DFT results

monoclinic MgO5Si2 in No. 13 was studied in r²SCAN, where its magnetic moment per atom equals 0.00 Bohr magnetons per atom.

Within r2SCAN+rVV10, Tl4SrV2O8 in R-3m is found to have a formation enthalpy of -2.12 eV/atom.